1. Si(111), with one OH on each top Si atom, etch step (*Si)3Si(OH) + HF(g) → (*Si)3SiF + H2O(g) (HF replacing OH), 1.15 nm² surface cell: rev-vdW-DF2//r2SCAN+rVV10 (remark: not checked against measurements) initial-state adsorption energy E_ads (negative values indicate binding) -0.76 eV, overall reaction energy, separated reactants to separated products -0.30 eV, reaction energy before product desorption, relative to the separated reactants -0.56 eV, desorption energy (E_des) of the gas-phase product 0.26 eV
2. hydroxylated (101) surface of α-cristobalite SiO2, 4.9 OH nm⁻², all single silanols, reaction O-H* + SiH(NMe2)3 → O-SiH(NMe2)2* + HNMe2 (first ligand exchange), 1.63 nm² surface cell: rev-vdW-DF2//r2SCAN+rVV10 (remark: not checked against measurements) binding energy before reaction (negative if bound) -0.86 eV, reaction energy ΔE, separated reactants → separated products -1.09 eV, best-site reaction energy including product desorption, from separated reactants to separated products (best of the sites found) -1.14 eV, reaction energy ΔE, separated reactants → adsorbed products (before desorption) -1.33 eV, E_des of the gaseous product 0.24 eV